DFT results

crystal & symmetry & functional & remark & result \\
\hline
rock-salt TiN & Fm-3m & RPBE + Boltzmann transport & the same calculation in r2SCAN missed its lab check; the mean free path is too short for Boltzmann transport to be reliable & λ$_{mfp}$ at 295 K, from ρλ/ρ$_{e}$-ph 3.40 nm; current-weighted mean electron scattering length λ$_{mfp}$ at 295 K 3.53 nm \\
ThCr2Si2-type YIr$_{2}$Si$_{2}$ & - & r2SCAN + Boltzmann transport & this method missed its lab check & electron mean free path λ along a at 295 K, from the ρλ product and the phonon-limited resistivity 8.38 nm; c-axis electron mean free path at 295 K, ρλ/ρ$_{ph}$ 10.8 nm; electron mean free path along [100], weighted by contribution to the current, at 295 K 10.2 nm; current-weighted electron mean free path along the c axis at 295 K 11.8 nm \\
Ti$_{3}$B$_{4}$ & Immm, No. 71 & PBEsol + Boltzmann transport & the same calculation in r2SCAN missed its lab check & electron mean free path λ along a at 295 K, from the ρλ product and the phonon-limited resistivity 10.6 nm; electron mean free path λ along b at 295 K, from the ρλ product and the phonon-limited resistivity 11.9 nm; c-axis electron mean free path at 295 K, ρλ/ρ$_{ph}$ 11.5 nm; electron mean free path along [100], weighted by contribution to the current, at 295 K 12.1 nm; current-weighted electron mean free path along the b axis at 295 K 12.9 nm; current-weighted electron mean free path along the c axis at 295 K 12.4 nm \\
YPd & Cmcm, No. 63 & RPBE + Boltzmann transport & the same calculation in r2SCAN missed its lab check & electron mean free path λ along a at 295 K, from the ρλ product and the phonon-limited resistivity 8.67 nm; electron mean free path λ along b at 295 K, from the ρλ product and the phonon-limited resistivity 9.15 nm; c-axis electron mean free path at 295 K, ρλ/ρ$_{ph}$ 8.66 nm; electron mean free path along [100], weighted by contribution to the current, at 295 K 9.64 nm; current-weighted electron mean free path along the b axis at 295 K 9.57 nm; current-weighted electron mean free path along the c axis at 295 K 9.22 nm \\